Computed values

1. hexagonal Al₃Lu (No. 194): MACE-MPA-0 (machine-learned potential) C44 52.44 GPa, Poisson's ratio (Voigt–Reuss–Hill average) 0.318, longitudinal sound velocity v_l (polycrystalline) 4.531 km s⁻¹, transverse elastic wave velocity in the polycrystal 2.341 km s⁻¹, θ_D from elastic constants 294.0 K
2. Li2MnCoAs2 (P-4m2): PET-OMat-S (machine-learned potential) C44 25.68 GPa, Poisson's ratio (Voigt–Reuss–Hill average) 0.263, longitudinal sound velocity v_l (polycrystalline) 4.525 km s⁻¹, transverse elastic wave velocity in the polycrystal 2.564 km s⁻¹, θ_D from elastic constants 346.0 K